- tetragonal AlNbO₆Sr₂ (P4/mmm), P4/mmm-ordered, unlike-pair fraction 67%: DFT-r2SCAN calculated electronic band gap 2.6 eV
- hexagonal BeNaP (P6₃/mmc): DFT (LDA) formation energy per atom -0.5 eV per atom